Relaxed structures from a DFT study of a free-standing (101) film of 6 cation layers cut from tetragonal (P42/nmc) Hf0.5Zr0.5O2; indexed on a 3.6 × 3.6 × 5.2 Å cell, Hf and Zr in alternate planes, bare, doped with 1 N for O and 1 F for O per 45 Å² cell

They can include metastable forms, forms that only their symmetry keeps from distorting, and reference structures, such as a clean host or a free molecule. Many lattices were held, and may come from another functional. Learned potentials proposed many of the starting structures, and made any amorphous part.

A film (1 F, 12 Hf, 1 N, 46 O and 12 Zr atoms), relaxed in r2SCAN+rVV10:
72
Lattice="7.1594 0 0 3.5797 6.2971 0 0 0 31.1" pbc="T T F"
O 6.661 6.008 7.022
O 7.15 0.28 7.106
O 9.161 3.528 7.24
O 5.368 3.506 7.641
Zr 1.929 1.118 7.883
Hf 7.399 4.392 7.986
Hf 3.592 4.646 8.033
Zr 5.691 1.45 8.208
O 8.951 5.72 8.704
O 3.646 1.659 8.826
O 7.459 2.336 8.771
O 4.915 5.914 9.162
O 3.153 4.008 9.932
O 7.145 4.557 9.998
O 5.678 1.466 10.31
O 1.829 1.597 10.942
Hf 3.811 2.338 10.938
Zr 9.072 5.548 10.877
Hf 7.279 2.678 11.034
Zr 5.599 5.755 11.129
O 5.383 3.718 11.625
O 3.874 0.307 11.686
O 3.62 5.921 11.829
O 8.477 3.995 12.105
O 6.72 2.01 12.906
O 3.561 2.561 12.974
O 5.656 5.781 13.302
Zr 5.474 3.566 13.821
Hf 0.227 0.356 13.927
O 8.968 5.917 13.909
Hf 3.668 0.686 14.024
Zr 9.162 3.773 14.105
O 1.787 1.742 14.617
O 3.856 4.612 14.665
O 7.178 3.94 14.795
O 4.888 2.018 15.075
O 3.128 0.031 15.895
O 7.126 0.573 15.949
O 9.215 3.809 16.274
Zr 1.874 1.574 16.822
O 5.374 3.94 16.901
Hf 7.37 4.665 16.913
Hf 3.658 5.006 16.989
Zr 5.574 1.799 17.055
O 7.413 2.631 17.62
O 8.922 6.065 17.573
O 3.593 1.976 17.764
O 1.281 0.031 18.059
O 3.093 4.369 18.867
O 7.153 4.878 18.959
O 5.636 1.804 19.233
Zr 9.017 5.904 19.744
Hf 3.786 2.705 19.846
O 1.783 1.963 19.861
Hf 7.209 2.992 20.017
Zr 5.568 6.086 20.099
O 5.313 4.05 20.509
O 3.85 0.678 20.618
O 7.12 0.043 20.752
O 8.451 4.365 21.076
O 6.654 2.391 21.888
O 3.53 2.908 21.879
N 5.627 6.054 22.224
Hf 7.361 0.609 22.771
Hf 3.541 1.079 22.77
Zr 5.413 4.007 22.785
O 5.286 0.06 22.97
Zr 8.957 4.079 23.041
O 1.704 1.97 23.55
O 3.662 4.931 23.586
O 7.122 4.291 23.786
F 4.668 2.393 24.078

A film (1 F, 12 Hf, 1 N, 46 O and 12 Zr atoms), relaxed in r2SCAN+rVV10:
72
Lattice="7.1594 0 0 3.5797 6.2971 0 0 0 30.6" pbc="T T F"
O 3.564 0.245 6.99
O 7.149 0.245 6.993
O 5.368 3.738 7.185
O 8.95 3.738 7.185
Hf 3.578 4.657 7.82
Hf 7.158 4.659 7.82
Zr 1.8 1.417 7.902
Zr 5.38 1.421 7.903
O 3.583 2.326 8.487
O 7.162 2.33 8.483
O 5.364 5.837 8.729
O 8.939 5.84 8.726
O 3.572 4.449 9.883
O 7.158 4.449 9.886
O 1.791 1.679 10.132
O 5.374 1.678 10.133
Hf 3.582 2.564 10.724
Hf 7.162 2.565 10.722
Zr 5.37 5.68 10.785
Zr 8.948 5.678 10.783
O 3.579 0.272 11.365
O 7.16 0.266 11.37
O 5.364 3.781 11.611
O 8.949 3.779 11.616
O 3.587 2.37 12.808
O 7.152 2.37 12.802
O 5.371 5.925 13.107
O 8.946 5.927 13.106
Hf 3.578 0.504 13.682
Hf 7.158 0.504 13.674
Zr 5.364 3.625 13.697
Zr 8.948 3.635 13.701
O 3.577 4.501 14.294
O 7.155 4.492 14.296
O 1.789 1.749 14.55
O 5.374 1.743 14.565
O 3.578 0.316 15.744
O 7.175 0.32 15.742
O 5.358 3.882 16.035
O 8.949 3.893 16.04
Zr 1.768 1.568 16.624
Zr 5.367 1.591 16.643
Hf 7.147 4.738 16.613
Hf 3.578 4.752 16.623
O 3.558 2.452 17.229
O 7.154 2.471 17.215
O 5.376 5.985 17.491
O 8.977 6 17.49
O 3.655 4.568 18.714
O 7.144 4.582 18.687
O 1.75 1.776 18.938
O 5.363 1.887 18.972
Hf 3.516 2.657 19.499
Hf 7.156 2.692 19.594
Zr 5.354 5.821 19.583
Zr 8.904 5.786 19.58
O 3.559 0.476 20.126
O 7.12 0.424 20.174
O 8.951 3.857 20.308
O 5.531 3.965 20.548
O 3.55 2.585 21.566
O 7.374 2.472 21.688
N 8.858 5.896 21.781
O 5.367 6.229 21.894
Hf 6.976 0.51 22.334
Hf 3.629 0.694 22.337
Zr 8.932 3.872 22.403
Zr 5.401 3.741 22.572
O 3.628 4.742 23.149
O 5.401 1.758 23.248
O 7.112 4.614 23.246
F 2.23 1.98 23.61

A film (1 F, 12 Hf, 1 N, 46 O and 12 Zr atoms), relaxed in r2SCAN+rVV10:
72
Lattice="7.1594 0 0 3.5797 6.2971 0 0 0 30.7" pbc="T T F"
O 3.553 0.228 7.012
O 7.134 0.228 7.018
O 5.346 3.721 7.206
O 8.929 3.721 7.208
Hf 3.558 4.64 7.843
Hf 7.137 4.642 7.844
Zr 1.77 1.403 7.926
Zr 5.35 1.404 7.925
O 3.559 2.307 8.512
O 7.138 2.315 8.503
O 5.349 5.822 8.751
O 8.921 5.822 8.75
O 3.558 4.432 9.905
O 7.135 4.431 9.91
O 1.765 1.663 10.157
O 5.354 1.663 10.157
Hf 7.14 2.55 10.747
Hf 3.56 2.546 10.75
Zr 5.351 5.664 10.808
Zr 8.93 5.667 10.806
O 7.139 0.245 11.401
O 3.56 0.259 11.38
O 5.341 3.765 11.642
O 8.932 3.766 11.636
O 3.553 2.351 12.837
O 7.141 2.354 12.825
O 5.358 5.915 13.136
O 8.922 5.913 13.133
Hf 3.562 0.488 13.717
Hf 7.139 0.486 13.706
Zr 5.351 3.619 13.727
Zr 8.93 3.615 13.715
O 3.558 4.493 14.303
O 7.143 4.467 14.335
O 1.756 1.735 14.593
O 5.356 1.736 14.586
O 3.564 0.3 15.765
O 7.126 0.299 15.78
O 5.331 3.888 16.067
O 8.952 3.874 16.069
Hf 3.557 4.739 16.644
Zr 1.765 1.605 16.663
Zr 5.363 1.567 16.66
Hf 7.149 4.715 16.659
O 7.136 2.478 17.182
O 3.573 2.426 17.29
O 5.361 5.993 17.509
O 8.896 5.991 17.542
O 3.509 4.577 18.712
O 7.149 4.554 18.748
O 5.389 1.788 19.036
O 1.748 1.861 19.024
Zr 5.399 5.803 19.535
Hf 3.583 2.685 19.57
Zr 8.941 5.84 19.628
Hf 7.129 2.69 19.743
O 3.549 0.428 20.204
O 7.209 0.377 20.246
O 5.294 3.922 20.393
O 8.901 3.972 20.565
O 3.603 2.53 21.629
N 7.001 2.528 21.814
O 5.438 5.916 21.825
O 5.367 0.002 21.919
Hf 7.293 0.531 22.368
Hf 3.533 0.65 22.447
Zr 5.377 3.807 22.46
Zr 8.833 3.639 22.593
O 3.524 4.732 23.135
O 7.183 4.777 23.25
O 1.812 1.67 23.35
F 4.88 1.965 23.688

A film (1 F, 12 Hf, 1 N, 46 O and 12 Zr atoms), relaxed in r2SCAN+rVV10:
72
Lattice="7.1594 0 0 3.5797 6.2971 0 0 0 30.8" pbc="T T F"
O 3.659 0.138 7.025
O 7.232 0.137 7.023
O 5.384 3.637 7.227
O 8.955 3.631 7.231
Zr 1.746 1.335 7.945
Zr 5.318 1.321 7.932
Hf 3.599 4.558 7.858
Hf 7.176 4.559 7.867
O 3.571 2.23 8.517
O 7.143 2.214 8.533
O 5.42 5.748 8.767
O 8.997 5.743 8.768
O 3.625 4.344 9.918
O 7.201 4.343 9.927
O 1.795 1.601 10.18
O 5.345 1.582 10.181
Hf 3.573 2.478 10.788
Hf 7.14 2.45 10.767
Zr 5.354 5.583 10.816
Zr 8.948 5.605 10.819
O 3.564 0.154 11.437
O 7.157 0.19 11.354
O 5.4 3.69 11.668
O 9.018 3.712 11.669
O 7.231 2.249 12.832
O 3.647 2.267 12.879
O 5.303 5.849 13.157
O 8.981 5.909 13.158
Hf 3.539 0.358 13.708
Zr 8.92 3.559 13.718
Hf 7.143 0.448 13.792
Zr 5.342 3.586 13.757
O 7.153 4.463 14.115
O 3.536 4.398 14.415
O 1.829 1.654 14.614
O 5.542 1.762 14.699
O 3.752 0.165 15.755
O 7.236 0.237 15.899
O 8.802 3.84 16.107
O 5.427 4.057 16.122
Zr 1.722 1.603 16.641
Zr 5.336 1.477 16.712
Hf 3.493 4.59 16.683
O 3.566 2.444 16.933
Hf 7.136 4.782 16.892
O 7.099 2.422 17.43
O 8.998 5.905 17.69
O 5.699 6.252 17.784
O 3.938 4.364 18.688
O 5.179 1.853 19.026
F 1.853 2.445 18.958
O 7.22 4.571 19.009
Hf 6.962 2.607 19.627
Zr 5.311 5.69 19.745
O 7.2 0.525 19.788
Zr 8.79 6.021 19.798
Hf 3.627 2.793 20.02
N 3.346 0.636 20.385
O 5.45 3.763 20.737
O 9.417 4.28 20.814
O 7.632 2.438 21.555
O 5.414 0.359 21.962
O 5.096 5.997 21.997
O 3.701 2.641 22.115
Hf 3.345 0.596 22.441
Zr 9.002 3.737 22.762
Hf 7.136 0.952 22.855
Zr 5.23 3.956 22.855
O 7.227 4.884 23.106
O 1.848 1.773 23.593
O 3.444 4.822 23.577
O 6.013 2.358 23.777

A film (1 F, 12 Hf, 1 N, 46 O and 12 Zr atoms), relaxed in r2SCAN+rVV10:
72
Lattice="7.1594 0 0 3.5797 6.2971 0 0 0 30.7" pbc="T T F"
O 3.521 0.15 6.977
O 7.108 0.155 6.986
O 5.373 3.648 7.182
O 8.962 3.648 7.184
Hf 3.581 4.571 7.821
Hf 7.161 4.573 7.814
Zr 1.848 1.341 7.899
Zr 5.437 1.341 7.891
O 3.612 2.227 8.488
O 7.186 2.247 8.473
O 5.342 5.758 8.725
O 8.917 5.759 8.721
O 3.556 4.357 9.88
O 7.138 4.358 9.877
O 1.802 1.61 10.135
O 5.413 1.595 10.135
Hf 3.615 2.464 10.72
Hf 7.185 2.49 10.742
Zr 5.403 5.596 10.773
Zr 8.968 5.615 10.772
O 3.601 0.204 11.312
O 7.192 0.166 11.391
O 5.356 3.702 11.62
O 8.906 3.721 11.622
O 3.534 2.263 12.788
O 7.113 2.279 12.829
O 5.453 5.859 13.109
O 8.937 5.914 13.111
Hf 7.216 0.371 13.661
Hf 3.615 0.457 13.74
Zr 5.415 3.594 13.709
Zr 8.999 3.57 13.672
O 3.606 4.473 14.075
O 7.221 4.407 14.365
O 1.771 1.665 14.563
O 5.227 1.765 14.646
O 7.015 0.176 15.708
O 3.525 0.246 15.845
O 9.115 3.849 16.056
O 5.333 4.058 16.073
Zr 1.877 1.609 16.59
Hf 7.265 4.599 16.633
Zr 5.424 1.486 16.661
Hf 3.624 4.788 16.838
O 7.194 2.453 16.885
O 3.659 2.427 17.378
O 8.921 5.913 17.637
O 5.066 6.254 17.73
O 6.824 4.371 18.637
F 1.747 2.45 18.907
O 5.581 1.86 18.974
O 3.54 4.578 18.955
Hf 3.797 2.614 19.575
O 3.56 0.532 19.735
Zr 5.451 5.695 19.693
Zr 9.13 6.027 19.745
Hf 7.133 2.799 19.967
N 7.414 0.642 20.332
O 5.309 3.769 20.684
O 8.502 4.286 20.761
O 3.127 2.444 21.502
O 5.346 0.365 21.909
O 5.665 6.002 21.944
O 7.059 2.647 22.062
Hf 7.415 0.601 22.387
Zr 8.917 3.743 22.709
Hf 3.623 0.958 22.802
Zr 5.53 3.962 22.803
O 3.533 4.89 23.054
O 1.752 1.778 23.54
O 7.316 4.827 23.525
O 4.745 2.365 23.723

A film (1 F, 12 Hf, 1 N, 46 O and 12 Zr atoms), relaxed in r2SCAN+rVV10:
72
Lattice="7.1594 0 0 3.5797 6.2971 0 0 0 30.7" pbc="T T F"
O 3.558 0.188 6.997
O 7.194 0.185 6.983
O 5.387 3.671 7.191
O 8.951 3.692 7.179
Hf 3.583 4.601 7.822
Hf 7.173 4.6 7.822
Zr 1.808 1.332 7.888
Zr 5.377 1.395 7.912
O 3.586 2.285 8.469
O 7.177 2.257 8.499
O 5.365 5.771 8.74
O 8.962 5.796 8.715
O 3.565 4.386 9.888
O 7.172 4.392 9.881
O 1.825 1.617 10.136
O 5.364 1.64 10.128
Hf 3.588 2.517 10.743
Hf 7.184 2.494 10.708
Zr 5.386 5.644 10.797
Zr 8.979 5.618 10.769
O 7.173 0.241 11.304
O 3.616 0.193 11.403
O 5.349 3.739 11.616
O 8.94 3.718 11.622
O 3.553 2.309 12.834
O 7.107 2.284 12.797
O 9.044 5.881 13.11
O 5.348 5.964 13.099
Hf 3.641 0.391 13.673
Hf 7.192 0.491 13.736
Zr 5.436 3.533 13.671
Zr 8.984 3.615 13.708
O 7.179 4.506 14.005
O 3.664 4.437 14.356
O 5.327 1.659 14.61
O 1.658 1.792 14.653
O 3.378 0.144 15.729
O 7.125 0.284 15.85
O 5.561 3.849 15.991
O 8.917 4.152 15.988
Hf 3.717 4.61 16.47
Zr 1.849 1.414 16.661
Zr 5.45 1.637 16.703
O 3.578 2.489 16.83
Hf 7.218 4.757 16.853
O 7.296 2.483 17.316
O 5.27 5.823 17.648
O 8.665 6.184 17.728
F 3.207 4.324 18.557
O 5.319 2.353 18.875
O 1.994 1.816 18.955
O 7.118 4.578 18.969
Hf 7.279 2.568 19.522
O 7.137 0.443 19.744
Zr 8.94 5.733 19.741
Zr 5.519 5.982 19.764
Hf 3.627 2.652 19.93
N 3.774 0.567 20.398
O 8.939 3.8 20.617
O 4.851 4.26 20.726
O 6.743 2.453 21.503
O 1.737 0.277 21.959
O 3.474 2.587 22.027
O 9.204 6.008 21.984
Hf 3.797 0.566 22.464
Zr 5.289 3.749 22.693
Zr 9.087 3.917 22.734
Hf 7.18 0.976 22.802
O 7.092 4.845 23.075
O 5.317 1.789 23.55
O 3.688 4.746 23.516
O 8.355 2.324 23.717

A film (1 F, 12 Hf, 1 N, 46 O and 12 Zr atoms), relaxed in r2SCAN+rVV10:
72
Lattice="7.1594 0 0 3.5797 6.2971 0 0 0 31.1" pbc="T T F"
O 2.766 3.703 7.005
O 3.861 0.699 7.1
O 7.267 0.833 7.22
O 5.559 3.88 7.583
Zr 2.123 1.995 7.86
Zr 5.503 1.71 7.998
Hf 3.798 5.153 7.97
Hf 7.145 5.139 8.191
O 9.044 5.846 8.692
O 5.541 6.256 8.749
O 7.917 3.214 8.75
O 3.724 2.274 9.126
O 6.201 1.604 9.93
O 3.805 4.851 9.989
O 7.13 5.049 10.275
O 1.761 1.684 10.853
Hf 7.315 3.022 10.921
Zr 9.096 6.042 10.851
Zr 5.334 5.956 11.016
Hf 3.517 2.878 11.079
O 5.351 3.675 11.645
O 9.07 4.092 11.615
O 4.234 1.013 11.723
O 7.139 0.087 12.066
O 6.058 5.745 12.933
O 7.325 2.708 12.969
O 3.424 2.827 13.267
Zr 5.399 3.844 13.805
O 8.796 5.785 13.755
Hf 3.634 0.837 13.91
Hf 6.996 0.67 14.046
Zr 8.847 3.78 14.006
O 5.422 1.89 14.536
O 1.662 1.463 14.666
O 4.028 5.062 14.662
O 7.007 4.244 15.015
O 3.726 0.551 15.957
O 2.225 3.616 15.986
O 6.854 0.601 16.257
O 5.074 3.544 16.693
Zr 1.69 1.622 16.78
Hf 3.533 4.917 16.939
Zr 5.171 1.58 17.047
Hf 6.971 4.773 16.977
O 5.369 5.943 17.302
O 7.355 2.797 17.63
O 8.731 5.585 17.785
O 3.228 2.078 18.014
O 3.776 4.648 18.959
F 0.987 1.105 19.233
O 5.467 1.506 19.16
O 6.773 4.715 19.195
Hf 7.006 2.776 19.8
Hf 3.53 2.649 19.951
Zr 8.616 5.725 19.973
O 8.893 3.548 20.144
Zr 5.15 5.617 20.221
N 3.281 0.658 20.584
O 5.246 3.524 20.737
O 10.373 6.149 21.062
O 7.165 2.415 21.876
O 8.053 5.204 22.027
O 3.392 2.717 22.251
O 5.336 5.483 22.352
Hf 3.35 0.628 22.644
Zr 5.506 3.293 22.832
Hf 7.111 0.314 23
Zr 8.728 3.596 23.123
O 5.256 1.258 23.378
O 1.631 1.373 23.649
O 2.977 4.893 23.846
O 6.949 3.763 24.095

A film (1 F, 12 Hf, 1 N, 46 O and 12 Zr atoms), relaxed in r2SCAN+rVV10:
72
Lattice="7.1594 0 0 3.5797 6.2971 0 0 0 30.7" pbc="T T F"
O 7.094 0.187 7.011
O 3.573 0.194 7.055
O 5.389 3.695 7.221
O 8.943 3.673 7.233
Zr 5.409 1.34 7.933
Hf 3.589 4.61 7.871
Hf 7.158 4.599 7.859
Zr 1.838 1.399 7.953
O 3.603 2.303 8.502
O 7.175 2.249 8.555
O 5.326 5.801 8.759
O 8.962 5.774 8.782
O 3.592 4.39 9.95
O 7.138 4.399 9.909
O 1.832 1.635 10.173
O 5.359 1.622 10.181
Hf 3.601 2.517 10.772
Hf 7.171 2.502 10.772
Zr 5.371 5.626 10.815
Zr 8.959 5.643 10.835
O 7.17 0.252 11.351
O 3.577 0.185 11.456
O 5.411 3.728 11.673
O 8.918 3.736 11.65
O 3.584 2.331 12.833
O 7.205 2.291 12.88
O 8.99 5.902 13.149
O 5.325 5.876 13.171
Hf 3.576 0.439 13.724
Zr 8.914 3.556 13.713
Hf 7.157 0.46 13.783
Zr 5.356 3.624 13.756
O 7.16 4.472 14.233
O 3.525 4.421 14.402
O 1.906 1.687 14.643
O 5.353 1.749 14.62
O 3.768 0.17 15.784
N 7.179 0.336 15.906
O 8.841 3.785 16.133
O 5.372 4.035 16.08
Zr 5.433 1.327 16.629
Hf 3.487 4.689 16.584
Zr 1.584 1.578 16.693
Hf 7.115 4.735 16.811
F 3.583 2.415 16.91
O 6.997 2.499 17.385
O 8.985 5.813 17.678
O 5.702 6.172 17.739
O 3.928 4.316 18.616
O 1.812 2.267 18.907
O 5.114 1.755 18.989
O 7.187 4.553 18.987
Hf 6.994 2.548 19.544
Zr 5.254 5.611 19.647
Zr 8.772 5.943 19.736
O 7.131 0.43 19.769
Hf 3.494 2.738 19.851
O 3.334 0.511 20.375
O 5.423 3.735 20.667
O 9.394 4.254 20.773
O 7.6 2.392 21.522
O 5.34 0.313 21.91
O 5.094 5.976 21.905
O 3.62 2.546 21.983
Hf 3.293 0.534 22.453
Zr 8.977 3.66 22.694
Zr 5.203 3.875 22.724
Hf 7.081 0.879 22.766
O 7.187 4.83 23.075
O 3.428 4.76 23.462
O 1.834 1.683 23.564
O 5.949 2.278 23.689

A film (1 F, 12 Hf, 1 N, 46 O and 12 Zr atoms), relaxed in r2SCAN+rVV10:
72
Lattice="7.1594 0 0 3.5797 6.2971 0 0 0 30.5" pbc="T T F"
O 3.554 0.191 6.999
O 7.153 0.192 6.992
O 5.362 3.682 7.182
O 8.937 3.679 7.187
Hf 3.57 4.604 7.822
Hf 7.148 4.601 7.819
Zr 1.784 1.361 7.905
Zr 5.364 1.369 7.905
O 3.576 2.279 8.484
O 7.147 2.271 8.495
O 5.35 5.777 8.732
O 8.941 5.785 8.719
O 3.561 4.393 9.89
O 7.154 4.396 9.882
O 1.786 1.62 10.129
O 5.357 1.615 10.139
Hf 3.571 2.508 10.727
Hf 7.153 2.508 10.729
Zr 5.36 5.62 10.786
Zr 8.941 5.623 10.777
O 3.568 0.207 11.379
O 7.153 0.22 11.364
O 5.367 3.72 11.611
O 8.929 3.718 11.604
O 3.537 2.312 12.809
O 7.181 2.31 12.825
O 5.355 5.88 13.119
O 8.947 5.851 13.073
Hf 3.585 0.428 13.677
Hf 7.137 0.426 13.683
Zr 5.366 3.582 13.723
Zr 8.939 3.563 13.679
O 3.552 4.459 14.271
O 7.17 4.481 14.261
O 5.349 1.637 14.47
O 1.795 1.691 14.617
O 3.645 0.268 15.787
O 7.092 0.26 15.771
N 5.371 3.736 15.998
O 8.931 3.866 16.095
Zr 5.337 1.67 16.521
Hf 3.641 4.648 16.574
Hf 7.085 4.66 16.592
Zr 1.784 1.539 16.666
O 7.15 2.339 17.309
O 3.544 2.397 17.301
O 5.385 5.924 17.505
F 8.965 6.024 17.57
O 7.305 4.528 18.688
O 3.511 4.58 18.679
O 5.302 1.714 19.034
O 1.781 1.789 19.053
Hf 7.074 2.632 19.494
Hf 3.56 2.699 19.581
Zr 5.276 5.776 19.587
Zr 8.918 5.769 19.747
O 7.136 0.415 20.213
O 3.489 0.259 20.291
O 5.364 3.878 20.368
O 9.135 3.913 20.575
O 7.188 2.571 21.548
O 3.749 2.386 21.653
O 5.238 5.912 21.893
O 8.944 6.12 21.901
Hf 3.404 0.471 22.399
Hf 7.12 0.79 22.456
Zr 5.348 3.646 22.536
Zr 8.99 3.699 22.606
O 7.182 4.704 23.152
O 1.812 1.721 23.302
O 3.556 4.485 23.281
O 5.721 1.908 23.508

A film (1 F, 12 Hf, 1 N, 46 O and 12 Zr atoms), relaxed in r2SCAN+rVV10:
72
Lattice="7.1594 0 0 3.5797 6.2971 0 0 0 30.5" pbc="T T F"
O 3.548 0.222 6.99
O 7.137 0.222 6.986
O 5.349 3.716 7.18
O 8.926 3.717 7.187
Hf 3.558 4.637 7.819
Hf 7.136 4.636 7.819
Zr 1.773 1.395 7.902
Zr 5.351 1.401 7.895
O 3.564 2.308 8.478
O 7.136 2.302 8.485
O 5.342 5.815 8.73
O 8.926 5.822 8.722
O 3.556 4.427 9.883
O 7.135 4.427 9.88
O 1.775 1.66 10.126
O 5.347 1.656 10.136
Hf 3.562 2.545 10.721
Hf 7.14 2.541 10.72
Zr 5.35 5.658 10.788
Zr 8.932 5.675 10.777
O 3.557 0.241 11.375
O 7.146 0.254 11.36
O 5.346 3.768 11.628
O 8.923 3.758 11.591
O 3.54 2.347 12.799
O 7.148 2.35 12.803
O 8.941 5.904 13.093
O 5.344 5.922 13.153
Zr 8.931 3.607 13.639
Hf 3.576 0.486 13.7
Hf 7.132 0.499 13.71
Zr 5.354 3.62 13.729
O 3.534 4.453 14.346
O 7.168 4.476 14.311
O 5.34 1.715 14.544
O 1.762 1.79 14.625
O 3.59 0.306 15.76
O 7.107 0.309 15.761
O 5.371 3.825 15.993
F 8.914 3.967 16.063
Zr 1.768 1.473 16.719
Zr 5.327 1.546 16.652
Hf 3.695 4.767 16.709
Hf 7.019 4.789 16.739
O 3.529 2.515 17.155
O 7.145 2.482 17.224
N 5.356 5.885 17.522
O 8.925 5.969 17.536
O 3.506 4.536 18.758
O 7.24 4.528 18.788
O 1.775 1.844 18.985
O 5.3 1.798 18.951
Hf 7.09 2.626 19.544
Zr 5.292 5.757 19.615
Zr 8.918 5.77 19.65
Hf 3.546 2.673 19.663
O 7.124 0.438 20.188
O 3.5 0.37 20.259
O 5.346 3.86 20.441
O 9.077 3.913 20.574
O 7.18 2.554 21.583
O 3.694 2.437 21.708
O 5.259 5.958 21.893
O 8.922 6.14 21.894
Hf 3.418 0.503 22.414
Hf 7.093 0.749 22.478
Zr 5.359 3.672 22.577
Zr 8.983 3.705 22.612
O 7.169 4.712 23.172
O 1.806 1.745 23.339
O 3.549 4.578 23.262
O 5.679 1.904 23.514

A film (1 F, 12 Hf, 1 N, 46 O and 12 Zr atoms), relaxed in r2SCAN+rVV10:
72
Lattice="7.1594 0 0 3.5797 6.2971 0 0 0 30.6" pbc="T T F"
O 3.531 0.246 7.019
O 7.134 0.248 7.031
O 5.352 3.734 7.223
O 8.939 3.744 7.21
Zr 1.795 1.41 7.922
Zr 5.376 1.435 7.949
Hf 3.561 4.659 7.851
Hf 7.148 4.661 7.855
O 3.566 2.323 8.527
O 7.16 2.338 8.513
O 5.351 5.837 8.761
O 8.915 5.844 8.758
O 3.556 4.452 9.912
O 7.142 4.451 9.924
O 1.776 1.667 10.17
O 5.368 1.691 10.164
Hf 3.562 2.565 10.761
Hf 7.162 2.568 10.76
Zr 5.359 5.7 10.812
Zr 8.937 5.668 10.82
O 3.576 0.281 11.395
O 7.139 0.262 11.416
O 5.343 3.779 11.629
O 8.944 3.784 11.655
O 7.188 2.373 12.836
O 3.528 2.37 12.855
O 5.365 5.949 13.129
O 8.928 5.903 13.155
Hf 3.576 0.498 13.726
Hf 7.138 0.497 13.72
Zr 5.351 3.645 13.675
Zr 8.936 3.629 13.784
O 3.6 4.52 14.314
O 7.11 4.495 14.335
O 5.376 1.755 14.509
O 1.759 1.729 14.668
O 3.703 0.317 15.786
O 6.997 0.309 15.806
O 5.34 3.769 16.027
O 8.947 4.023 16.068
Zr 5.393 1.652 16.561
Hf 7.065 4.722 16.644
Hf 3.635 4.724 16.673
Zr 1.775 1.527 16.754
O 7.159 2.507 17.239
O 3.599 2.442 17.283
N 5.338 5.908 17.495
F 8.903 6.068 17.605
O 3.301 4.535 18.74
O 7.29 4.609 18.727
O 5.451 1.743 19.006
O 1.776 1.875 19.044
Hf 3.689 2.652 19.506
Zr 5.463 5.827 19.548
Hf 7.154 2.742 19.648
Zr 8.955 5.78 19.822
O 3.588 0.501 20.218
O 7.257 0.273 20.335
O 5.354 3.918 20.336
O 8.646 3.963 20.696
O 3.527 2.664 21.551
O 6.865 2.376 21.681
O 5.533 5.906 21.976
O 8.921 6.174 21.963
Hf 7.352 0.479 22.424
Hf 3.587 0.895 22.476
Zr 5.388 3.691 22.57
Zr 8.903 3.777 22.697
O 3.535 4.777 23.213
O 1.735 1.765 23.293
O 7.164 4.427 23.397
O 4.892 2.008 23.581

A film (1 F, 12 Hf, 1 N, 46 O and 12 Zr atoms), relaxed in r2SCAN+rVV10:
72
Lattice="7.1594 0 0 3.5797 6.2971 0 0 0 30.4" pbc="T T F"
O 3.574 0.255 7.007
O 7.165 0.255 7.007
O 5.383 3.749 7.195
O 8.962 3.749 7.203
Hf 3.593 4.667 7.836
Hf 7.169 4.668 7.836
Zr 1.813 1.426 7.919
Zr 5.393 1.432 7.912
O 3.601 2.338 8.498
O 7.173 2.338 8.498
O 5.375 5.847 8.749
O 8.954 5.854 8.739
O 3.588 4.459 9.899
O 7.168 4.459 9.9
O 1.807 1.692 10.143
O 5.386 1.688 10.153
Hf 3.598 2.575 10.738
Hf 7.176 2.574 10.737
Zr 5.384 5.69 10.807
Zr 8.964 5.706 10.795
O 3.59 0.279 11.386
O 7.178 0.28 11.385
O 5.377 3.799 11.644
O 8.959 3.789 11.61
O 3.577 2.38 12.819
O 7.182 2.382 12.818
O 8.964 5.934 13.113
O 5.383 5.955 13.17
Hf 3.607 0.523 13.723
Hf 7.161 0.526 13.724
Zr 5.382 3.647 13.745
Zr 8.962 3.641 13.658
O 3.569 4.496 14.349
O 7.195 4.497 14.347
O 5.381 1.746 14.564
O 1.797 1.82 14.639
O 3.624 0.342 15.78
O 7.135 0.341 15.781
O 5.382 3.843 16.015
F 8.96 4.005 16.071
Zr 1.8 1.493 16.73
Zr 5.38 1.583 16.68
Hf 3.723 4.806 16.737
Hf 7.04 4.808 16.739
O 3.559 2.532 17.216
O 7.201 2.532 17.218
N 5.38 5.911 17.53
O 8.957 5.995 17.554
O 3.54 4.569 18.79
O 7.221 4.569 18.792
O 1.8 1.821 19.003
O 5.379 1.858 18.959
Hf 3.587 2.682 19.614
Hf 7.171 2.681 19.612
Zr 5.378 5.799 19.642
Zr 8.958 5.772 19.655
O 3.591 0.432 20.249
O 7.164 0.432 20.249
O 5.379 3.898 20.488
O 8.961 3.884 20.516
O 3.602 2.523 21.66
O 7.162 2.525 21.658
O 5.377 6.053 21.903
O 8.957 6.054 21.877
Hf 3.587 0.639 22.451
Hf 7.163 0.641 22.452
Zr 5.377 3.698 22.581
Zr 8.957 3.698 22.598
O 3.585 4.673 23.206
O 7.171 4.674 23.206
O 1.801 1.802 23.392
O 5.384 1.794 23.393
